First-principles data

compound, space group, system, method, remark, "initial-state component of the antimony 3d XPS chemical shift, referenced to the defect-free host [eV]"
zinc-blende gallium antimonide, #216, "hydrogen at an interstitial site, charge +1, atom: Sb with 1 H at 1.76 Å and 3 Ga at 2.67 Å, 1.8 Å from the defect", r2SCAN ΔSCF, "such values missed their lab check, which had only other elements; one k-point can split like atoms by about 0.3 eV", 0.77